DFT results

- triclinic Ba2HfBiO6 in P-1, triclinic: r2SCAN volume per atom 16 Å3/atom
- monoclinic Ba2Rh2Zn in C2/c, monoclinic: r2SCAN minimum Rh–neighbor distance d_min 2.583 Å
- tetragonal In3GaAs4 in I4/mmm, tetragonal: PET-OMat-S (machine-learned potential) volume per atom 23 Å3/atom
- hexagonal Mg4Pt2GaGe in P-6m2, hexagonal: LAK (remark: doubtful: it includes the strain energy of another functional's geometry) heat of formation -0.7 eV per atom
- monoclinic InGa2Te4 in Pm, monoclinic: rev-vdW-DF2 electronic density of states near the Fermi level (within about 0.4 eV) 0.220 states/eV per atom
- trigonal Ba3ScRu2O9 in P-3m1, trigonal: HSE06 theoretical band gap 0.0 eV
- tetragonal Zr8W in I4/mmm, tetragonal: BEEF-vdW (remark: doubtful: it includes the strain energy of another functional's geometry) heat of formation 0.1 eV per atom
- tetragonal Mg2Hf2Ti in I4/mmm, tetragonal: r2SCAN heat of formation 0.0 eV per atom